Simulation summary

Crystal  Symmetry  Functional  Result
tetragonal RhRuSi2Sr2  P-4m2  r2SCAN meta-GGA  states at the Fermi level per eV per atom of its element (Sr 4d) 0.50; states at the Fermi level per eV per atom of its element (Ru 4d) 0.39; states at the Fermi level per eV per atom of its element (Rh 4d) 0.19; states at the Fermi level per eV per atom of its element (Si 3p) 0.24
orthorhombic Er2Pt  Pnma  r2SCAN meta-GGA  shear modulus 26.9 GPa; Young's modulus 72.6 GPa; Poisson ratio 0.35; density 12.2 g/cm³; hydrostatic bulk modulus 80.0 GPa; universal anisotropy index 0.41